DFT results

Q: What does r²SCAN+SOC give for orthorhombic Be2K2O15Si6 [Cmc21, no. 36]?
A: The valence spin splitting is 0.00 meV and the conduction spin splitting is 0.00 meV.

Task: estimate the r²SCAN+SOC result for monoclinic F6Sn2Zn [P21/c, no. 14].
Answer: valence spin splitting 0.00 meV, valence spin splitting coefficient α 0.00 eV Å, conduction spin splitting 0.00 meV and conduction spin splitting coefficient α 0.00 eV Å

Task: estimate the r²SCAN+SOC result for tetragonal ordered Rb0.5K0.5HBr2 [I422, no. 97].
Answer: valence spin splitting 0.00 meV and conduction spin splitting 0.00 meV

Q: What does r²SCAN+SOC give for AgCu3O2 [R-3m]?
A: The valence spin splitting is 0.00 meV, the valence spin splitting coefficient α is 0.00 eV Å, the conduction spin splitting is 0.00 meV and the conduction spin splitting coefficient α is 0.00 eV Å.

Q: What does r²SCAN+SOC give for tetragonal AgBr4GaHg [I-4, no. 82]?
A: The valence spin splitting is 0.00 meV and the conduction spin splitting is 25 meV.

Q: What does r²SCAN+SOC give for tetragonal AgAuF6K2 [I4/mmm, no. 139]?
A: The valence spin splitting is 0.00 meV, the valence spin splitting coefficient α is 0.00 eV Å, the conduction spin splitting is 0.00 meV and the conduction spin splitting coefficient α is 0.00 eV Å.

Task: estimate the r²SCAN+SOC result for monoclinic C5H13NO7 [P21, no. 4].
Answer: valence spin splitting 2 meV and conduction spin splitting 0.00 meV

Task: estimate the r²SCAN+SOC result for NaSr3Cl7 [Cmcm].
Answer: valence spin splitting 0.00 meV, valence spin splitting coefficient α 0.00 eV Å, conduction spin splitting 0.00 meV and conduction spin splitting coefficient α 0.00 eV Å